Simulation summary

[PBEsol on r2SCAN geometries] Ta2C (ditantalum carbide) in No. 164, Pt dopant on a Ta site, chemical-potential range limited by precipitation of the pure elements or by vacancies forming spontaneously, without other compounds as competing phases (remark: not checked against measurements): defect formation energy of dissolved Pt, Ta-rich chemical potentials, bulk Pt reference = 2.14 eV, defect formation energy of dissolved Pt, C-rich chemical potentials, bulk Pt reference = 1.15 eV
[DFT (r2SCAN)] single Co interstitial in amorphous SiOₓ, x = 1.75, charge state q = +2, electron chemical potential at midgap, average over the cells' most stable sites (remark: not checked against measurements; the glass is a bond-switching model): E_sol vs. bulk Co = 5.16 eV, solution energy relative to a free Co atom = 0.53 eV
[PBEsol on rescaled r2SCAN geometries] ZrC (zirconium(IV) carbide) in No. 225, interstitial O atom, lowest-energy site, O kicks out C and occupies its site, O coordinated by 6 Zr and 1 C, host C displaced off-lattice, O referenced to H2O with H2 as by-product (remark: not checked against measurements): solution energy E_sol excluding zero-point energy = 1.58 eV, heat of solution with the ZPE correction calculated in r2SCAN = 1.35 eV
[RPBE on r2SCAN geometries] PtAl2 (platinum dialuminide) in No. 225, Ni dopant on a Pt site, chemical-potential range limited by precipitation of the pure elements or by vacancies forming spontaneously, without other compounds as competing phases (remark: not checked against measurements): defect formation energy of dissolved Ni, Pt-rich chemical potentials, bulk Ni reference = 1.41 eV, defect formation energy of dissolved Ni, Al-rich chemical potentials, bulk Ni reference = -1.23 eV
[DFT (r2SCAN)] interstitial Co in amorphous HfAl2O5, charge state q = -1, electron chemical potential at midgap, average over the cells' most stable sites (remark: not checked against measurements; a learned potential made the glass; the glass settled further in some cells): E_sol vs. bulk Co = 4.08 eV, solution energy relative to a free Co atom = -0.55 eV
[PBEsol on r2SCAN geometries] NbAl3 (niobium trialuminide) in No. 139, Ni dopant on a Nb site, chemical-potential range limited by precipitation of the pure elements or by vacancies forming spontaneously, without other compounds as competing phases (remark: not checked against measurements): defect formation energy of dissolved Ni, Nb-rich chemical potentials, bulk Ni reference = 1.34 eV, defect formation energy of dissolved Ni, Al-rich chemical potentials, bulk Ni reference = -0.36 eV
[RPBE on r2SCAN geometries] Ru2Al3 in No. 139, Cr dopant on a Ru site (remark: not checked against measurements): solution energy of Cr relative to bulk Cr and bulk Ru = 1.35 eV
[optB86b-vdW on r2SCAN geometries] Mo2C (molybdenum hemicarbide) in No. 60, interstitial Ge atom (remark: not checked against measurements): E_sol(Ge) vs. bulk Ge = 4.71 eV
[DFT (r2SCAN)] Ni2Si in Pnma, Bi on Ni's site, the lowest of the inequivalent sites, rich limits set by the pure elements or spontaneous vacancies, ignoring other compounds (remark: not checked against measurements): defect formation energy of dissolved Bi, Ni-rich chemical potentials, bulk Bi reference = 5.91 eV, defect formation energy of dissolved Bi, Si-rich chemical potentials, bulk Bi reference = 5.12 eV
[PBEsol on r2SCAN geometries] Mo2N in I41/amd, Zr on Mo's site (remark: not checked against measurements; the host's order may not be its lowest; the perfect host can distort, which makes this less sure; may not be converged with the cell's size): solution energy of Zr relative to bulk Zr and bulk Mo = -1.88 eV
[RPBE on rescaled r2SCAN geometries] TaC in Fm-3m, He trapped at a vacancy of Ta, He next to 6 C, including the vacancy's formation, He taken from He gas, removed Ta referred to the pure element (remark: not checked against measurements): solution energy E_sol excluding zero-point energy = 4.51 eV, heat of solution with the ZPE correction calculated in r2SCAN = 4.61 eV
[r2SCAN on r2SCAN+rVV10 geometries] Zr2Al2O7 (amorphous), one Ar atom, guest in the most stable position of one cell, its centre 2.5 Å from the nearest atom of the empty glass, nearest guest–host pair Ar–O at 2.64 Å (remark: not checked against measurements; a learned potential made the glass): incorporation energy relative to the isolated gas species (negative if bound) = 1.40 eV
[RPBE on rescaled r2SCAN geometries] TiSi2 (titanium disilicide) in No. 63, chlorine trapped by the silicon vacancy, lowest-energy V_Si site, Cl coordination: 4 Ti + 8 Si, incl. E_f(V_Si), μ_Cl from Cl2(g), μ_Si from pure Si (remark: not checked against measurements): solution energy E_sol excluding zero-point energy = 2.49 eV, heat of solution with the ZPE correction calculated in r2SCAN = 2.51 eV
[DFT (r2SCAN)] interstitial Ir in amorphous HfAl2O5, charge state q = +1, electron chemical potential at midgap, average over the cells' most stable sites (remark: not checked against measurements; a learned potential made the glass; the glass settled further in some cells): E_sol vs. bulk Ir = 2.67 eV, solution energy relative to a free Ir atom = -4.44 eV
[r2SCAN+rVV10 on r2SCAN geometries] an extra Mg atom in amorphous SiOₓ with x = 1.75, charge +2, Fermi level at mid-gap, mean over cells' lowest sites (remark: not checked against measurements; the glass is a bond-switching model): E_sol vs. bulk Mg = 1.16 eV, solution energy relative to a free Mg atom = -0.66 eV
[PBEsol on r2SCAN geometries] VN (vanadium(III) nitride) in No. 187, Ni dopant on a vanadium site (remark: not checked against measurements): solution energy of Ni relative to bulk Ni and bulk V = 3.94 eV